orthorhombic NbO<sub>6</sub>RbU (#74) | r2SCAN shifted to the HSE06 gap | n(0): 2.04 | electronic dielectric constant: 4.18 | refractive index at 589 nm: 2.12 | zero-frequency electronic birefringence Δn(0): 0.044 | birefringence at 589 nm: 0.052 | Abbe no.: 18
monoclinic AgCsPRb (#11) | r2SCAN+rVV10 shifted to the HSE06 gap | n(0): 2.52 | electronic dielectric constant: 6.34 | refractive index at 589 nm: 3.09 | zero-frequency electronic birefringence Δn(0): 0.331 | birefringence at 589 nm: 0.994 | optical absorption edge at 1 μm⁻¹ (direct transitions only): 1.87 eV
Rb3NaAu2Sb2 (Pm) | r2SCAN+rVV10 shifted to the HSE06 gap | n(0): 2.81 | electronic dielectric constant: 7.90 | refractive index at 589 nm: 3.77 | zero-frequency electronic birefringence Δn(0): 0.586 | birefringence at 589 nm: 1.313 | optical absorption edge at 1 μm⁻¹ (direct transitions only): 1.68 eV
monoclinic C<sub>14</sub>H<sub>10</sub>Cl<sub>2</sub>N<sub>2</sub> (#14) | r2SCAN+rVV10 shifted to the HSE06 gap | n(0): 1.98 | electronic dielectric constant: 3.92 | refractive index at 589 nm: 2.14 | zero-frequency electronic birefringence Δn(0): 0.640 | birefringence at 589 nm: 0.853 | Abbe no.: 6.2
Rb2NaInAs2 (Ibam) | r2SCAN+rVV10 shifted to the HSE06 gap | n(0): 2.67 | electronic dielectric constant: 7.11 | refractive index at 589 nm: 3.15 | zero-frequency electronic birefringence Δn(0): 0.152 | birefringence at 589 nm: 0.234 | optical absorption edge at 1 μm⁻¹ (direct transitions only): 1.53 eV
tetragonal Li<sub>4</sub>O<sub>5</sub>Os (#87) | r2SCAN shifted to the HSE06 gap | n(0): 2.60 | electronic dielectric constant: 6.78 | refractive index at 589 nm: 2.69 | zero-frequency electronic birefringence Δn(0): 0.304 | birefringence at 589 nm: 1.639 | optical absorption edge at 1 μm⁻¹ (direct transitions only): 1.84 eV
triclinic C<sub>10</sub>H<sub>8</sub>F<sub>3</sub>NO (#2) | r2SCAN+rVV10 shifted to the HSE06 gap | n(0): 1.72 | electronic dielectric constant: 2.96 | refractive index at 589 nm: 1.77 | zero-frequency electronic birefringence Δn(0): 0.366 | birefringence at 589 nm: 0.432 | Abbe no.: 20
orthorhombic Ge<sub>2</sub>N<sub>2</sub>O (#36) | r2SCAN shifted to the HSE06 gap | n(0): 1.89 | electronic dielectric constant: 3.59 | refractive index at 589 nm: 1.93 | zero-frequency electronic birefringence Δn(0): 0.091 | birefringence at 589 nm: 0.096 | Abbe no.: 39 [measured: Ge2N2O (phase not stated): refractive index 1.8 (film, GeO2 layer nitrided by long ammonia anneal)]
orthorhombic CuLaS<sub>3</sub>Sr (#62) | r2SCAN shifted to the HSE06 gap | n(0): 2.52 | electronic dielectric constant: 6.33 | refractive index at 589 nm: 2.76 | zero-frequency electronic birefringence Δn(0): 0.019 | birefringence at 589 nm: 0.083 | optical absorption edge at 1 μm⁻¹ (direct transitions only): 2.23 eV
rhombohedral Cs<sub>4</sub>O<sub>6</sub>Os (#167) | r2SCAN shifted to the HSE06 gap | n(0): 2.06 | electronic dielectric constant: 4.25 | refractive index at 589 nm: 2.23 | zero-frequency electronic birefringence Δn(0): 0.042 | birefringence at 589 nm: 0.075 | Abbe no.: 6.6
monoclinic ordered Na<sub>0.5</sub>Li<sub>0.5</sub>CeBr<sub>4</sub> (#10) | r2SCAN+U shifted to the HSE06 gap | n(0): 1.71 | electronic dielectric constant: 2.93 | refractive index at 589 nm: 1.74 | zero-frequency electronic birefringence Δn(0): 0.064 | birefringence at 589 nm: 0.069 | Abbe no.: 43
cubic potassium fluorotitanate (#225) | r2SCAN shifted to the HSE06 gap | n(0): 1.49 | electronic dielectric constant: 2.21 | refractive index at 589 nm: 1.50 | Abbe no.: 59 | optical absorption edge at 1 μm⁻¹ (direct transitions only): 7.38 eV | calculated E<sub>onset</sub> − E<sub>g</sub>: 0.09 eV [measured: K2TiF6 (P-3m1): refractive index 1.475 (at 589 nm)]
Cu2Au2Se7 (P-1) | r2SCAN+rVV10 shifted to the HSE06 gap | n(0): 3.71 | electronic dielectric constant: 13.7 | refractive index at 589 nm: 3.41 | zero-frequency electronic birefringence Δn(0): 1.204 | birefringence at 589 nm: 1.600 | optical absorption edge at 1 μm⁻¹ (direct transitions only): 1.14 eV
monoclinic Br<sub>8</sub>K<sub>2</sub>Sn<sub>3</sub> (#12) | r2SCAN+rVV10 shifted to the HSE06 gap | n(0): 2.03 | electronic dielectric constant: 4.10 | refractive index at 589 nm: 2.13 | zero-frequency electronic birefringence Δn(0): 0.015 | birefringence at 589 nm: 0.019 | Abbe no.: 13
LiCu3TiSe4 (P-43m) | r2SCAN shifted to the HSE06 gap | n(0): 2.63 | electronic dielectric constant: 6.93 | refractive index at 589 nm: 2.95 | optical absorption edge at 1 μm⁻¹ (direct transitions only): 2.68 eV | calculated E<sub>onset</sub> − E<sub>g</sub>: 0.47 eV | optical absorption edge at 10 μm⁻¹ (direct transitions only): 2.81 eV
Ba2AlOsO6 (Fm-3m) | r2SCAN shifted to the HSE06 gap | n(0): 2.30 | electronic dielectric constant: 5.27 | refractive index at 589 nm: 2.50 | optical absorption edge at 1 μm⁻¹ (direct transitions only): 2.67 eV | calculated E<sub>onset</sub> − E<sub>g</sub>: 0.79 eV | optical absorption edge at 10 μm⁻¹ (direct transitions only): 2.75 eV